Computed values

Calculations on a neutral Cu vacancy in Y3CuAl3 intermetallic (#2) (28-atom supercell, referenced to the pure elements) with DFT (LDA) (remark: doubtful: it includes the strain energy of another functional's geometry) yield a defect formation energy of 1.79 eV.
Calculations on Cs2CaH4 (cesium calcium hydride) (#139) with DFT-HSE06 yield a me* of 0.61 m₀.
Calculations on Ga6N5P (#146) with DFT-PBEsol yield a computed band-gap energy of 1.16 eV.
With rev-vdW-DF2, we obtain for In4HfTiSe6 (indium hafnium titanium selenide) (#6) a formation energy per atom of -0.78 eV/atom.
Calculations on W replacing Cr in CrRu3 intermetallic (#187) (1/9 substitution) with PBEsol+DMFT yield a largest persistent d-electron local moment in the paramagnet of 0.553 μ_B and a highest instantaneous on-site magnetic moment of the d electrons of 2.162 μ_B.
With PET-MAD-S 1.6 (machine-learned potential), we obtain for a neutral S vacancy in Ca2S (calcium sulfide) (#166) (24-atom supercell, Ca-rich conditions) a defect formation energy of 0.34 eV.
With r2SCAN+rVV10, we obtain for Fe2Pt3Ni3 intermetallic (#47) a density of states within about 0.4 eV of the Fermi energy of 0.615 states/eV per atom, a near-EF spin polarization of -58.50 % and a largest local magnetic moment (spin contribution) of 3.436 μ_B.
With optB88-vdW, we obtain for the (110) surface of HfZr4Zn (P4/mmm) (6.6 Å film) a density of states within about 0.2 eV of the Fermi energy of 1.395 states/eV per atom.
Calculations on Ti6Cu4In5Pb intermetallic (#38) with DFT-r2SCAN yield a mass density of 7.888 g/cm³, an average nearest-neighbour interatomic distance of 2.699 Å, a lattice constant a of 6.186 Å, a length of lattice vector b of 12.44 Å, a unit-cell parameter c of 7.237 Å and a mean separation ⟨d⟩ between indium and its 12 closest neighbors of 2.973 Å.
With DFT-r2SCAN, we obtain for Os7Ru2As6 (R3) a density of states within about 0.4 eV of the Fermi energy of 0.670 states/eV per atom and an energy relative to the composition-weighted average of Ru3As2 and Os3As2 in their P-3m1 forms of 0.934 meV per atom.
Calculations on a neutral native Au interstitial in Au3Ag7Zn intermetallic (#143) (simulation box of 33 atoms) with DFT-r2SCAN yield a greatest distance moved by any host atom of 2.765 Å.
With HISS, we obtain for the (100) facet of Nb2Rh5Pt5 intermetallic (#12) (5.2 Å thick layer) a density of states within about 0.2 eV of the Fermi energy of 0.582 states/eV per atom.
With BEEF-vdW, we obtain for WMoVSe6 (tungsten molybdenum vanadium selenide) (#8) (remark: doubtful: it includes the strain energy of another functional's geometry) a formation energy per atom of -0.57 eV/atom.
With vdW-DF2, we obtain for Mg2ZrNi9 intermetallic (#166) a density of states within about 0.4 eV of the Fermi energy of 0.991 states/eV per atom.
Calculations on a neutral In antisite on the Ga site (site 2 of 5) in Ga5In3S2Se6 (#6) (simulation box of 32 atoms) with r2SCAN+D3(BJ) yield a mean outward relaxation of the nearest neighbours around the defect of 0.139 Å and a greatest distance moved by any host atom of 0.194 Å.
With MS-PBEl, we obtain for the (10-10) facet of Pb5CdS6 (lead cadmium sulfide) (#164) (7.1 Å thick layer) (remark: doubtful: it includes the strain energy of another functional's geometry) a surface formation energy of 0.28 J/m2.